Simulation summary

According to r2SCAN+SOC, K$_{2}$Tl$_{3}$InCl$_{6}$ (space group C2) has an average volume per atom of 32.3 Å³/atom.
According to DFT-r2SCAN, PbFeO$_{3}$ (space group Pm$\bar{3}$m) has an average volume per atom of 11.5 Å³/atom.
According to OFR2, Pd3AgAuSn (space group Pm) has an average volume per atom of 16.2 Å³/atom.
According to DFT-HSE06, Nb$_{5}$VIn$_{2}$ (space group I4/mmm) has an average volume per atom of 18.2 Å³/atom.